DFT results

We ran HSE06 on CaMg3Se4 [P4/mmm] and found that its computed band gap is 2.4 eV.

When AlBaLaO6Ti [Pmmm] is calculated with r2SCAN, the formation energy is -3.5 eV/atom.

When Na3OSb [P-1] is calculated with r2SCAN+rVV10, the magnetic moment is 0.0 μB/atom.

We ran PET-OMat corrected by r2SCAN+U, by classical dynamics on dibarium ferrite [P21] and found that its activation energy of O's diffusion with 2% of its sites empty, in dynamics under a potential corrected by DFT is 0.58 eV, its log10 of O's tracer diffusion coefficient (or its upper limit) at 1200 K with 2% of its sites empty, in dynamics under a potential corrected by DFT is -5.80 cm²/s and its log ionic conductivity of O (or its upper limit) at 1200 K with 2% of its sites empty is -0.24 log₁₀ of S/cm.